First-principles data

transition-state theory on r2SCAN+rVV10 (no better than guessing on published processes) predicts that the initial uptake of (cyclopentadienyl)tris(dimethylamido)hafnium after the inhibitor 1,2,4-triazole (100 Pa; a full layer wherever it stays) on bare copper(111) versus amorphous SiO₂, OH coverage 4.1 nm⁻² (precursor at 10 Pa) (remark: this method missed its lab check on sticking probabilities; first steps on ideal surfaces, not a film's selectivity; one patch of a glass that a learned potential made; the limits are for a further step that takes 1 s or no time; the slab has a lower form; this approach missed its lab check on selectivity; uptake on Cu(111) is rough) has a lower estimate of log10 of the relative uptake rate, Cu(111) vs. SiO₂, at T = 150 °C of -5.5 and a log10(uptake rate on Cu(111) / uptake rate on SiO₂) at 150 °C, upper limit of 0.0.
rev-vdW-DF2 gives CH₃CH_ads → CH₂CH_ads + H_ads on silicon-terminated Mo₃Si(110) a d_TS(C-H), breaking bond of 1.75 Å, a modulus of the imaginary harmonic frequency of the transition structure on a rigid slab of 622 1/cm, a total net Bader charge of the adsorbed species in the TS geometry of -1.11 e and a ZPE correction to E_a,fwd of -0.12 eV.
RPBE predicts that Si incorporated on the Al sublattice (Si_{Al}) in tetragonal Al₃Zr [I4/mmm, #139] (the 4c Al site, D023 structure) (remark: not checked against measurements) has a relative formation energy of Si (most stable site = 0) under extreme Al-rich conditions, at which a native defect forms at no energy cost of 0.06 eV, a relative formation energy of Si (most stable site = 0) under extreme Zr-rich conditions, at which a native defect forms at no energy cost of 0.06 eV and a defect formation energy relative to the lowest-energy Si site, with chemical potentials halfway between their extremes of 0.06 eV.
harmonic transition-state theory on r2SCAN+rVV10//rev-vdW-DF2 predicts that the reaction WH2Cp2* → WH2(Cp)* + (Cp)* on W(110) (remark: the same calculation in rev-vdW-DF2 missed its lab check on barriers; the barrier may be too low, as DFT didn't follow the whole path; the barrier may be far too high, as the path may not begin at the reactant's lowest pose; it probably has a faster way to split) has a log10 k_fwd (s⁻¹) at 200 °C of 8.6, a log10 k_fwd (s⁻¹) at 300 °C of 9.4, a log10 k_fwd (s⁻¹) at 400 °C of 9.9, a log10 of the backward rate constant in site⁻¹ s⁻¹ at 300 °C and unit coverages of 4.4 and a common logarithm of the reaction probability per molecule striking the surface from the gas at 300 °C of 0.0.